Simulation summary

Within r²SCAN with spin–orbit coupling, VBSe3 (R-3, no. 148) is found to have a magnetocrystalline anisotropy coefficient of -0.076 MJ/m³ and a magnetic anisotropy energy (MAE) of -0.044 meV per magnetic atom. Within r2SCAN, AuIn4 (Ccce, no. 68) is found to have a Vzz(Au) of -0.91 ×10²¹ V/m², a gold electric field gradient (EFG) asymmetry parameter of 0.36, a magnitude of the Au quadrupole coupling constant of 12.0 MHz and a max. NQR freq. (Au) of 6.14 MHz.